Calculated properties

SrPtCl6 (space group C2/c, No. 15) was studied in r2SCAN+rVV10, where its average volume per atom equals 24.9 Å³/atom.
Sm6IrO12 (space group R-3, No. 148) was studied in r2SCAN, where its average volume per atom equals 14.5 Å³/atom.